We ran LAK on r2SCAN geometries on an O atom (neighbours Ga at 1.80 Å (which has 4 O), Ga at 1.90 Å (5 O), Zn at 1.93 Å (4 O); 3.62 Å from the defect) at an O vacancy holding one H (charge -1; as H on metal; the missing O was bonded to 2 In, 1 Ga and 1 Zn; nearest metals In at 2.1 Å, Ga at 2.1 Å, Zn at 2.2 Å, In at 2.3 Å and Zn at 3.3 Å) in InGaZnO4 in the amorphous state (remark: such values missed their lab check; a learned potential made the glass; it may ionize in a larger cell; metals trap two of the electrons, and in HSE06 such forms are almost never as stable as charge +1) and found that its ¹⁷O C_Q is 4.97 MHz and its electric field gradient asymmetry parameter is 0.39.